First-principles data

Na2Ti2As2O (space group No. 139) by vdW-DF-cx → spin moment of Ti 0.06 μB